r2SCAN on HSE06 geometries predicts that the F-Si pair (F(i)–Si(C)) in 4H-SiC (4H polytype, charge 0, spin 1/2, on the hexagonal site of C, about Cs symmetry, nucleus: Si with 3 C at 1.87 to 1.88 Å and 1 Si at 2.18 Å, 2.18 Å from the atom with the most spin, mean of 2 alike) (remark: this charge is never the stable one) has a ∫(ρ↑ − ρ↓) dV over the atom's Voronoi cell of 0.017 electrons.
DD-PBE0 on HSE06 geometries predicts that the Sb-Au pair (Sb(Si)–Au(Si)) in diamond cubic Si (space group Fd-3m) (charge -1, spin 1/2, about Cs symmetry, nucleus: Si with 4 Si at 2.32 to 2.36 Å, 3.84 Å from the atom with the most spin, mean of 2 alike) has a ∫(ρ↑ − ρ↓) dV over the atom's Voronoi cell of 0.018 electrons.
r2SCAN on HSE06 geometries gives Mg on Al's site next to Ti on Al's site in wurtzite AlN (space group P63mc) (charge -1, spin 1/2, about Cs symmetry, nucleus: Ti with 4 N at 1.90 to 2.09 Å, part of the defect and with the most spin) a ∫(ρ↑ − ρ↓) dV over the atom's Voronoi cell of 0.850 electrons.
PBEsol on HSE06 geometries predicts that the vacancy-Sr pair (Vac(O)–Sr(Hf)) in m-HfO2 (charge +1, spin 1/2, on the O site with 3 Hf at a mean 2.08 Å, about C1 symmetry, nucleus: Hf with 7 O at 2.02 to 2.26 Å, 4.19 Å from the atom with the most spin) (remark: this charge is never the stable one) has a ∫(ρ↑ − ρ↓) dV over the atom's Voronoi cell of 0.000 electrons.